Formula & Case & Method & Remark & Core-level Al 2p3/2 binding-energy shift (relative to the substrate's own line) [eV] & Initial-state part of the Al 2p3/2 shift (relative to the substrate's own line) [eV] & Final-state (screening) part of the Al 2p3/2 shift (relative to the substrate's own line) [eV] \\
\hline
amorphous Al2O3 with 7.2 OH per nm² & Al atom (bonded to C and 2 Cl, and to O of the surface) of intact adsorbed AlMeCl2, coverage 0.90 per nm² & r2SCAN ΔSCF on r2SCAN+rVV10 geometries & its lab check passed, but had no case like this; one small patch, and a learned potential made the glass; the surface is metastable, as it has a lower form & 0.35 & 0.21 & 0.14 \\